Computed values

- BiSb2Te3 [P-3m1, trigonal], (0001) face: r2SCAN+rVV10 surface formation energy 0.16 J m⁻²
- Mg6Sn2Ge [P-3m1, trigonal], (0001) face: DFT (r2SCAN) surface formation energy 0.53 J m⁻²
- Li2Cd5O5 [Amm2], (100) surface: DFT (r2SCAN) surface formation energy 0.90 J m⁻²
- Ba4GaO [Cmcm, orthorhombic], (021) face: DFT (r2SCAN) surface formation energy 0.20 J m⁻²